DFT results

orthorhombic CaCuOSe (space group Pmmm)
functional: DFT-PBE
formation energy per atom: -1.01 eV atom⁻¹

LuAlO3 (space group R3c)
functional: r²SCAN+rVV10
remark: doubtful: it includes the strain energy of another functional's geometry
formation energy per atom: -3.77 eV atom⁻¹

corundum vanadium(III) oxide (space group R-3c)
functional: DFT-PBE
remark: doubtful: it includes the strain energy of another functional's geometry
formation energy per atom: -2.26 eV atom⁻¹
observed: formation enthalpy = -1218.8 kJ/mol (hexagonal, 298 K)

trigonal TiPtS2Se2 (space group P3m1)
functional: PBE+D3(BJ)
formation energy per atom: -0.80 eV atom⁻¹